Calculated properties

When a surface Ru atom (bonded to 9 Ru, and to F of the adsorbate; level with the adsorbate-free surface's top heavy atom; one of 6 alike) beside reacted F2 (split into 2 × F (on Ru)) on bare Ru(0001) (coverage 0.99 per nm²) is calculated with PBEsol ΔSCF on r2SCAN+rVV10 geometries (remark: its lab check passed, but had no case like this; other products may be lower), the core-level Ru 3d5/2 binding energy (from the Fermi level, calibrated to one measured line) is 279.78 eV and the core-level Ru 3d5/2 binding-energy shift (relative to the substrate's own line) is -0.22 eV.
We ran r2SCAN ΔSCF on r2SCAN+rVV10 geometries on a surface Ru atom (bonded to H, 6 Al and 4 Ru; level with the adsorbate-free surface's top heavy atom) beside reacted Si(OEt)4 (split into C6H15O3Si (on Al and Ru) and C2H5O (on Al and Ru)) on bare RuAl(110) (coverage 1.00 per nm²) (remark: its lab check passed, but had no case like this; its calibration, in a metal, may not carry over; other products may be lower) and found that its core-level Ru 3d5/2 binding energy (from the Fermi level, calibrated to one measured line) is 278.43 eV.